TiSiC$_{2}$ (space group R3m), 1.5 GPa
functional: r2SCAN
lattice parameter along the a axis: 3.175 Å
c-axis lattice parameter: 15.99 Å
mass per unit volume: 3.567 g/cc
mean nearest-neighbor separation: 1.925 Å
minimum first-shell distance around Si: 1.893 Å
distance from silicon to the furthest atom in its first coordination sphere: 1.922 Å

Y$_{2}$AgSi (space group Amm2)
functional: r2SCAN
lattice parameter along the a axis: 4.248 Å
b-axis lattice constant: 4.113 Å
c-axis lattice parameter: 10.90 Å
mass per unit volume: 5.469 g/cc
mean nearest-neighbor separation: 2.875 Å

GeO2 (space group I41/amd)
functional: PBEsol
lattice parameter along the a axis: 3.724 Å
c-axis lattice parameter: 9.090 Å
mass per unit volume: 5.513 g/cc
mean nearest-neighbor separation: 1.876 Å
experimental value: GeO2 (tetragonal, P42/mnm): density = 6.3 g/cm³

Ti$_{3}$TaIn$_{2}$ (space group P4/mmm), 7.5 GPa
functional: r2SCAN
lattice parameter along the a axis: 3.259 Å
c-axis lattice parameter: 9.885 Å
mass per unit volume: 8.765 g/cc
mean nearest-neighbor separation: 2.810 Å
minimum first-shell distance around Ta: 2.745 Å
distance from tantalum to the furthest atom in its first coordination sphere: 2.745 Å